Computed values

r²SCAN+rVV10 run on polar orthorhombic HfO2 (space group 29) with cation-site Sr at 6.25% and compensating O vacancies on 3.12% of the O sublattice, (001) layer under equibiaxial strain of -2%, one Hf30Sr2O62 special quasi-random cell, domain-wall-free switching with interchange of spacer and polar sublayers finished: volume per cation at the transition state = 32.76 Å³, calculated bandgap (at the transition state) = 4.43 eV
r²SCAN+rVV10 run on noncentrosymmetric orthorhombic Pca2₁ polymorph of Hf0.5Zr0.5O2, (011) film, εxx = εyy = +1%, single SQS cell (Hf16Zr16O64), lowest unconstrained switching pathway found, 32 f.u. switched (remark: the saddle is unconfirmed) finished: volume per cation at the transition state = 33.29 Å³, calculated bandgap (at the transition state) = 4.72 eV
r²SCAN+rVV10 run on Hf0.5Zr0.5O2 + 6.25 at.% Lu (cation basis), orthorhombic Pbca, antipolar, with 1.56% of O sites empty to balance the dopant charge, polar-phase (001) in-plane lattice, ε∥ = +2%, this phase in its lowest-energy epitaxial orientation, single quasirandom Hf15Zr15Lu2O63 supercell finished: V per cation = 34.16 Å³, σ∥ (mean in-plane stress, tensile positive) = 6.8 GPa
r²SCAN+rVV10 run on wurtzite AlN alloyed with Ca and Hf at 8.33% and 8.33% of the cation sites, respectively, Al40Ca4Hf4N48 SQS (one configuration), (0001) film strained biaxially by +1%, homogeneous +P to -P or reverse switching through the layered hexagonal structure finished: volume per cation at the transition state = 20.33 Å³, c/a ratio at the transition state = 1.387, calculated bandgap (at the transition state) = 2.18 eV
r²SCAN+rVV10 run on wurtzite GaN with Li on 12.5% of the cation sites and Si on 25% of the cation sites, stress-free, one quasi-random Ga30Si12Li6N48 cell, uniform polarization reversal through the layered hexagonal structure finished: volume per cation at the transition state = 20.78 Å³, c/a ratio at the transition state = 1.349, calculated bandgap (at the transition state) = 1.96 eV
r²SCAN+rVV10 run on polar orthorhombic HfO2 (space group 29) with cation-site Sc at 6.25% and compensating O vacancies on 1.56% of the O sublattice, (001) layer under equibiaxial strain of +1%, one Hf30Sc2O63 special quasi-random cell, domain-wall-free switching with interchange of spacer and polar sublayers finished: volume per cation at the transition state = 33.90 Å³, calculated bandgap (at the transition state) = 4.00 eV